DFT results

Compound & Space group & System & Method & Remark & Result \\
\hline
beta-Si3N4 & P63/m & Re on Si's site, net spin 1 μB at charge -2 and 0 μB at charge -3 & HSE06 & one charge is never the lowest (negative U); such values missed their lab check & full width at half maximum of the emission band at 0 K for electron capture at charge -2 0.47 eV; spectral width of the emission at T = 0 K (h⁺ capture, initial q = -3) 0.50 eV \\
In-substituted wurtzite Ga₀.₇₅Sc₀.₂₅N (4.17% cation-site substitution) & - & no applied stress, one SQS realization with cell contents Ga₃₄Sc₁₂In₂N₄₈ & PBEsol & not checked against measurements & a-axis length 3.282 angstrom; c-axis lattice parameter 5.221 angstrom \\
surface reaction cyclo[CH₂CH₂CH₂CH₂CH₂CH₂CH₂CH](ads) → cyclo[CH₂CH₂CH₂CH₂CH₂CH₂CHCH](ads) + H(ads) on Rh(111) & - & - & RPBE//rev-vdW-DF2 & the top lies below the separated reactants or products & energy barrier for the surface reaction from the adsorbed initial state -0.02 eV \\
gas-phase reaction Nb(CF3)Cl4 → NbCl4 + CF3 & - & - & PBE0-D3(BJ) & - & d_reactant(Nb-C), leaving ligand 2.264 angstrom; sum of Wiberg-Mayer bond orders to the leaving ligand 0.71; relaxed force constant of the bond that breaks 150 N/m; net charge on the dissociating ligand in the undissociated reactant from Bader analysis -0.43 e; ΔE_elec for dissociation into unrelaxed fragments 210 kJ mol⁻¹ \\
the gas-phase reaction Mo(CO)6 → Mo(CO)5 + CO & - & - & a collision-limit estimate on ωB97M(2)//PBE0-D3(BJ) & not checked against measurements & log10 k_∞ (s⁻¹), upper bound, 200 °C 0.3; log10 k_∞ (s⁻¹), upper bound, 300 °C 3.5; log10 k_∞ (s⁻¹), upper bound, 400 °C 5.8 \\
B in place of one Ni atom 0.3 Å below the Ni/Si-terminated NiSi(111) surface & - & axes b < a < c & r2SCAN+rVV10 on rescaled rev-vdW-DF2 geometries & the same calculation in rev-vdW-DF2 missed its lab check on pure metals & E_sub (B from BH₃(g) − 3/2 H₂(g), Ni to FM bulk Ni) 1.10 eV; solute segregation energy (zero at the corresponding site 4.0 Å deep, negative where this site is more stable) -0.54 eV \\
phosphosilicate glass with one P to eight Si (modelled as Si32P4O74) & - & reaction Si-O + H2O → Si-OH + H-O of one molecule with one Si-O bond, at one 1.63 Å bond picked for a low transition state, with the attacked Si bonded to 4 O, and the leaving O to 2 Si at an angle of 126° to the bond, before the molecule comes & r2SCAN+rVV10 & the glass is a bond-switching model & net charge on the attacked Si by Bader partitioning 3.26 e; QTAIM charge of the leaving O atom -1.63 e \\
Cu & Fm3̄m, #225 & substitutional-interstitial W-H pair (W on the Cu site), separated by 1.81 Å, 3 host atoms adjacent to both, 3 Cu around H, 108-site supercell & PBEsol on rescaled r2SCAN geometries & not checked against measurements; may not be converged with the k-mesh & binding energy E_b (positive values indicate an attractive interaction) -0.083 eV \\
antipolar Pbca HfO₂ co-doped with 12.5% La and 6.25% Ce on the cation sublattice and charge-compensated by 3.12% vacancies on the O sublattice & - & no applied stress, one SQS realization with cell contents Hf₂₆La₄Ce₂O₆₂ & r2SCAN+rVV10 & - & effective coordination number of lanthanum 6.8; average bond length of La 2.419 angstrom; effective coordination number of hafnium 6.6; average bond length of Hf 2.130 angstrom; effective coordination number of cerium 6.4; average bond length of Ce 2.272 angstrom \\
imidazole adsorbed on hydroxylated monoclinic ZrO2(-111), with 4.5 bridging OH per nm² & - & non-dissociative adsorption, θ = 0.75 nm⁻² & RPBE-D3//r2SCAN+rVV10 & not checked against measurements & binding energy to the surface (negative if bound) -1.11 eV \\
reaction Ni(PF3)4(g) + 1/2 [AlI3]2(g) + 3/2 H2(g) → NiAl(s) + 4 PF3(g) + 3 HI(g) & - & - & RPBE//rev-vdW-DF2 & this method missed its lab check, putting depositions too far uphill & ΔE_rxn (electronic) 3.18 eV; ΔG at 200 °C with each gas at 1 bar -0.15 eV; ΔG at 300 °C with each gas at 1 bar -0.77 eV; ΔG at 400 °C with each gas at 1 bar -1.37 eV \\
InGaZnO₄ quenched into the amorphous state at 3 K ps⁻¹ & - & O atom (neighbours In at 2.29 Å (which has 6 O), Zn at 2.29 Å (4 O), In at 2.29 Å (5 O), In at 2.32 Å (5 O), In at 2.34 Å (6 O); 2.82 Å from the defect) at an O vacancy (charge +1; the missing O was bonded to 2 In and 1 Ga; nearest metals In at 2.0 Å, Ga at 2.0 Å, In at 2.1 Å, Ga at 3.3 Å and Zn at 3.5 Å) & r²SCAN & not checked against measurements; a learned potential made the glass; it may ionize in a larger cell; this form is never the stable one in HSE06 & oxygen-17 isotropic hyperfine coupling (HFC) -96.0 MHz; smallest-magnitude principal value of the ¹⁷O hyperfine tensor -80.0 MHz; intermediate-magnitude ¹⁷O A-tensor principal component -81.0 MHz; principal ¹⁷O hyperfine coupling constant of largest magnitude -126 MHz \\
gas-phase reaction Mo(cyclo[CH2CHCHCHCHCHCH])(CO)2 + cyclo[NHSiH2NHSiH2] → MoH(cyclo[CH2CHCHCHCHCHCH])(cyclo[NSiH2NHSiH2])(CO)2 & - & second reactant: a molecular model of a silazane ring of two Si; surface modeled: silicon nitride & ωB97X-D3(BJ) & a structure keeps a stray imaginary mode & Δ_rS(298 K, 1 bar) -169.2 J/(mol K); ΔZPE_rxn -2.9 kJ mol⁻¹ \\
hydroxylated bixbyite Y2O3(111), with 3.1 bridging OH per nm² & - & adsorbed product of the step O-H* + SiMe3(NMe2) → O-SiMe3* + HNMe2, coverage 0.52 per nm² & r2SCAN on r2SCAN+rVV10 geometries & the product may have lower forms & change in vacuum level on adsorption (after minus before) 0.08 eV \\
gaseous ZrCl3(OtBu) & - & name: (tert-butoxo)trichlorozirconium & PBE0-D3(BJ)//ωB97X-D3(BJ) & not checked against measurements & first vertical ionization energy 10.45 eV; adiabatic ionisation energy 9.75 eV; vertical electron affinity (VEA) 0.19 eV; electron affinity E(optimized neutral) − E(optimized anion) 0.93 eV; vertical detachment energy of the anion 1.85 eV \\
amorphous Si₄O₅N₂ network & - & reaction Si-N + HF → Si-F + H-N of one molecule with one Si-N bond, one representative bond, length 1.73 Å, reacting Si center with 2 O and 2 N neighbors, departing N with 3 Si at 107° and 129° relative to the bond & r2SCAN+rVV10 & barely checked against measurements; a learned potential made the glass; probably about 0.2 eV too low, to judge by coupled cluster on molecules; the attacked bond doesn't fully break & energy of the activated complex relative to the free gas and the bare glass 0.86 eV; barrier height from the molecule's lowest-energy configuration adjacent to the bond 1.33 eV \\
gas-phase dissociative ionization e⁻ + Zr(NMe2)(OH) → Zr(OH)⁺ + NMe2 + 2 e⁻ & - & - & ωB97M-V//ωB97X-D3(BJ) & not checked against measurements; a ground state's spin is unsure; spin-contaminated & E_th (thermochemical, 0 K) 9.88 eV \\
O-doped InP (F-43m, 6.1×10²⁰ cm⁻³, 3.12% of P sites substituted) & - & neutral impurity centers of point symmetry -43m, periodically repeated, lattice vectors from the r2SCAN+rVV10 pristine crystal & r²SCAN & not checked against measurements & mean O nearest-neighbour bond length 2.304 angstrom; O offset from the regular lattice position 0.00 angstrom; average bond length of the replaced host atom before doping 2.549 angstrom \\
non-crystalline In–Ga–Zn oxide with [In]:[Ga]:[Zn] = 5:1:6 & - & Zn atom (bonded to 4 O; 2.48 Å from the defect) at interstitial H (charge -1; as a hydroxyl; nearest metals Zn at 2.4 Å, Zn at 2.5 Å, Zn at 2.5 Å, Ga at 2.7 Å and In at 2.8 Å) & r²SCAN & not checked against measurements; a learned potential made the glass; it may ionize in a larger cell; metals trap two of the electrons, and in HSE06 such forms are almost never as stable as charge +1; includes a lasting rearrangement of the glass; without the cell's charged background, about 0.2 eV higher per unit of positive charge; with the core hole its sign may differ & Zn 1s binding energy shift without final-state effects, relative to the Zn average in the defect-free film 0.28 eV; initial-state Zn 1s core-level shift (CLS) from the same atom's binding energy in the pristine structure 0.14 eV \\
0°-aligned WS₂/WS₂ bilayer (bottom layer AbA, top layer BcB) & - & out-of-plane pressure of 0.5 GPa, stacking labeled bottom to top, anions in uppercase & rev-vdW-DF2 & not checked against measurements; sensitive to the choice of valence shells & interlayer separation measured between the facing planes of atoms 2.989 angstrom \\
decomposition of surface-bound CH₂C(C)CHO to surface-bound CH₂C(C)CO and hydrogen adatom on Ru(101̄5) & - & - & RPBE//rev-vdW-DF2 & not checked against measurements & reaction energy E_rxn, non-interacting separate adsorbates 0.19 eV \\
bare (100) face of W & - & one impact of a neutral 8 eV He atom, 0° off-normal, 0 K slab, initial line of flight 1.41 and 1.74 Å from two W atoms of the top layer, depth z positive into the slab from the outermost host atom & r2SCAN molecular dynamics & the total energy wasn't well conserved; one trajectory, not a mean & kinetic energy of the target slab 24.2 fs into the simulation 0.27 eV; kinetic energy of the target slab 27.3 fs into the simulation 0.45 eV; kinetic energy of the target slab 36.1 fs into the simulation 0.55 eV; kinetic energy of the target slab 39.7 fs into the simulation 0.51 eV; kinetic energy of the target slab 43.2 fs into the simulation 0.47 eV; kinetic energy of the target slab 50 fs into the simulation 0.36 eV \\
loss of one Cl atom from adsorbed AlH(CH₃)₂Cl to the surface, forming AlH(CH₃)₂* and Cl*, on Al-terminated CuAl₂(001) (θ phase) & - & - & harmonic transition-state theory on r2SCAN+rVV10//rev-vdW-DF2 & the same calculation in rev-vdW-DF2 missed its lab check on barriers; an adsorbate has partly split & lg(k_fwd/s⁻¹) at 200 °C 11.0; lg(k_fwd/s⁻¹) at 300 °C 11.3; lg(k_fwd/s⁻¹) at 400 °C 11.4 \\
gas-phase reaction [Ga(SMe)3]2 → 2 Ga(SMe)3 & - & - & CCSD(T)//PBE0-D3(BJ) & not checked against measurements & enthalpy change of dissociation at 298 K 121.1 kJ mol⁻¹ \\
OH-terminated amorphous SiO₂ (4.1 OH nm⁻²) & - & reaction O-H* + HfCp(OMe)3 → O-Hf(C5H5)(OMe)2* + MeOH (HfCp(OMe)3 = (cyclopentadienyl)trimethoxohafnium) at a full inhibitor layer of acetic acid (bound by AcOH + OH* → C2H3O2* + H2O; 3.4 per nm²), less one molecule per cell,, 1.45 nm² of surface per supercell & r2SCAN+rVV10 & one patch of a glass that a learned potential made; the slab has a lower form & shorter reacting H-O distance at the transition state 1.09 angstrom; longer reacting H–O bond distance at the saddle point 1.36 angstrom; shorter reacting Hf-O distance at the transition state 2.09 angstrom; longer reacting Hf–O bond distance at the saddle point 2.38 angstrom \\
Si–H bond cleavage by H2O in the Si(GeH₃)₃–H cluster model of SiGe in aqueous solution & - & in neat water with 3 additional explicit waters, associative route & ωB97M-V/SMD//B3LYP-D4 & this method missed its lab check & E_elec(RC) rel. to isolated reactants -24.9 kJ mol⁻¹; E_el(TS1) − E_el(separated reactants) for Si–O bond formation with 2 H transfers 74.8 kJ mol⁻¹; relative electronic energy of the adduct intermediate (separated reactants set to zero) 73.6 kJ mol⁻¹; electronic energy of the second transition state relative to the separated reactants (Si-H breaks and 2 H transfers) 106.2 kJ/mol; electronic energy of the product complex relative to the isolated reactants -46.7 kJ mol⁻¹ \\
gaseous YCp2(nPr) & - & - & PBE0-D3(BJ) & - & shortest center-to-ligand Y-C distance 2.359 angstrom; longest center-to-ligand Y-C distance 2.635 angstrom; q_IAO of the central Y 1.20 e; QTAIM charge on the central Y 1.92 e \\
the gas-phase dissociation MoO2F2 → MoO2F + F & - & - & PBE0-D3(BJ)//ωB97X-D3(BJ) & not checked against measurements & bond dissociation energy (BDE) at 0 K 5.54 eV \\
single Zr atom on free-standing graphene with a six-atom vacancy (one ring removed) whose 6 edge atoms are substituted by O & - & - & RPBE on r2SCAN+rVV10 geometries & the same calculation in r2SCAN+rVV10 missed its lab check; a lower state that displaces an atom of the sheet isn't counted & E_ads at the most favorable site, referenced to the isolated atom, positive for binding 4.63 eV; energy at the global minimum site vs. adatom on the pristine sheet -3.25 eV \\
CH₂OH on MnP-type RhSi(011), Si-terminated, in the b < a < c axis setting & - & - & r2SCAN+rVV10//rev-vdW-DF2 & the same calculation in rev-vdW-DF2 missed its lab check & ΔE_f (vs. CH₄(g), H₂O(g), H₂(g)) 0.91 eV \\
In-Zn-O in the amorphous phase (In:Zn at. ratio 1:2) & - & H atom (neighbours Zn at 1.64 Å (which has 3 O), Zn at 1.73 Å (3 O); nearest O at 2.58 and 2.68 Å) at an O vacancy holding one H (charge 0; as H on metal; the missing O was bonded to 1 In and 3 Zn; nearest metals In at 1.9 Å, Zn at 1.9 Å, In at 2.4 Å, In at 2.6 Å and Zn at 3.2 Å) & LAK on r2SCAN geometries & not checked against measurements; a learned potential made the glass; it may ionize in a larger cell; this form is never the stable one in HSE06 & isotropic hyperfine constant A_iso of ¹H 9 MHz; weakest principal hyperfine coupling to the hydrogen-1 nucleus 8.0 MHz; second-strongest principal hyperfine coupling to the hydrogen-1 nucleus 8.2 MHz; strongest principal hyperfine coupling to the hydrogen-1 nucleus 10.7 MHz \\
an isolated pair of neutral Os and Au atoms & - & lowest electronic state found, relative to the separate atoms & scalar-relativistic PBE0 & not checked against measurements; lacks spin-orbit coupling, which matters here & interaction potential at an internuclear distance of 1.2 Å 125.4 eV; interaction potential at an internuclear distance of 1.3 Å 79.40 eV; interaction potential at an internuclear distance of 1.4 Å 50.42 eV; interaction potential at an internuclear distance of 1.5 Å 31.88 eV; interaction potential at an internuclear distance of 1.6 Å 19.83 eV; interaction potential at an internuclear distance of 1.8 Å 6.869 eV \\